Computed values

Formula & Symmetry & Functional & Result \\
\hline
MgGa2HfO6 & R3 & DFT (r2SCAN) & volume per atom 10.5 Å³/atom \\
ordered In$_{0.75}$Al$_{0.25}$Bi & Pm & DFT (PBEsol) & theoretical band gap E$_g$ 0.00 eV \\
TiTaMoAl & F-43m & DFT (r2SCAN) & arithmetic mean of the Voigt and Reuss shear moduli 61.73 GPa; Young's modulus E in the Hill approximation 166.3 GPa; elastic stiffness coefficient c$_{11}$ 228.3 GPa; elastic stiffness coefficient c$_{12}$ 158.3 GPa; elastic stiffness coefficient c$_{44}$ 90.24 GPa; VRH Poisson's ratio 0.347 \\
AlGa$_4$As$_4$N & P1 & PET-OMat-S+D3(BJ) (machine-learned potential) & polycrystalline longitudinal sound velocity 5.286 km s⁻¹; polycrystalline transverse sound velocity 3.048 km s⁻¹; Debye temperature derived from elastic moduli 372.2 K \\